With DD-RSH-CAM, we obtain for W on Si's site in 3C-SiC (F-43m) a maximum stable charge state, q_max of 2 e and a lowest stable defect charge state of 0.00 e.
With ωB97M(2)//PBE0-D3(BJ), we obtain for the gas-phase reaction MgCp(CF3) → MgCp + CF3 (remark: not checked against measurements) a bond-breaking enthalpy at 298 K of 282.7 kJ/mol.
Calculations on the vapor-phase conversion of TiF4 and SiH2Cl2 into TiClF3 and SiH2ClF by exchange of ligands with transition-state theory with Eckart tunneling on r²SCAN-D4//ωB97X-D3(BJ) (remark: not checked against measurements) yield a log10 rate constant (cm3 molecule-1 s-1, 100 °C, high-P limit) of -22.5, a log10 rate constant (cm3 molecule-1 s-1, 200 °C, high-P limit) of -20.8, a log10 rate constant (cm3 molecule-1 s-1, 300 °C, high-P limit) of -19.6 and a log10 rate constant (cm3 molecule-1 s-1, 400 °C, high-P limit) of -18.8.
With PBEsol, we obtain for the band of the Si-H stretch of SiH bonded to three Si (one mode per cell) at the reacting site after the step Si-H* + HfCp(NMe2)3 → Si-Hf(C5H5)(NMe2)2* + HNMe2 on hydrogen-terminated silicon (100)-(2×1) with one hydrogen atom at each end of every dimer (1.2 nm² cell) (remark: not checked against measurements; the product may have lower forms) an infrared intensity per cell for polarization perpendicular to the surface of 11 km/mol.
Calculations on germanium incorporated at one Sc lattice site 2.6 Å beneath the ScSi(010) surface (Sc-terminated) (axes c < a < b) with BEEF-vdW on rescaled rev-vdW-DF2 geometries (remark: the same calculation in rev-vdW-DF2 missed its lab check on pure metals; run without spin, though it may be magnetic; reference state: run without spin, though it may be magnetic) yield a segregation energy relative to the equivalent site 4.8 Å below the surface (negative if this site is favored) of -0.20 eV.
With r²SCAN + Landauer transport, we obtain for the Σ31 (7-32)[11-2] symmetric tilt grain boundary in rock-salt TiN (remark: this method missed its lab check on pure metals' clean boundaries; may not be converged) a specific resistance of 1.68 fΩ m², an average probability of electron reflection of 67.7 % and an area-normalized Landauer conductance of 0.4025 ×10¹⁵ S/m².
Calculations on oxygen vacancy (V_O) in amorphous InGaZnO4 quenched at 3 K/ps (168-atom sample no. 6, Fermi level at the conduction band minimum, against ½O2) with HISS (remark: a learned potential made the glass; not checked against measurements) yield an E_f + Em (lowest formation energy, long-range migration barrier), q = +2 of 4.75 eV.
Calculations on the reaction Si-F + HF → Si-F + HF of one molecule with one Si-F bond in amorphous fluorinated silicon oxide (SiOF) with 7 at.% fluorine (simulation cell Si36F8O68) (at one 1.58 Å bond picked as typical, with the attacked Si bonded to F at 1.58, O at 1.60, O at 1.61 and O at 1.61 Å, and the leaving F to 1 Si) with r²SCAN on r²SCAN+rVV10 geometries (remark: barely checked against measurements; the glass is a bond-switching model; probably about 0.2 eV too low, to judge by coupled cluster on molecules) yield an energy of the activated complex relative to the free gas and the bare glass of 1.26 eV and a transition-state energy above the molecule's lowest state beside the bond of 1.55 eV.